Simulation summary

[DFT (r2SCAN)] lithium lanthanum vanadium oxide (LiLa2VO6) in #2, T = 300 K: lattice thermal conductivity along the a axis within a single 100 nm grain = 3.7 W/mK, phonon thermal conductivity in the b direction inside one 100 nm grain = 3.7 W/mK, c-axis κph within one 100 nm crystallite = 1.8 W/mK
[r2SCAN+U] magnesium zinc titanium oxide (MgZn2Ti3O8) in #12 (remark: without LO-TO splitting): ω_max(Γ) = 671 cm-1